DFT results

Within PBEsol on HSE06 geometries, the silicon–titanium complex (Si_Hf–Ti_Hf) in monoclinic HfO₂ in #14 (charge -1, spin 1/2, about C1 symmetry, nucleus: Hf with 7 O at 2.06 to 2.24 Å, 3.34 Å from the atom with the most spin) (remark: hardly checked against measurements for such a metal; the isotropic part lacks core polarization) is found to have a ¹⁷⁷Hf Fermi contact hyperfine interaction of 7.26 MHz and a dipolar ¹⁷⁷Hf hyperfine coupling constant T (A∥ = a_iso + 2T) of -0.20 MHz.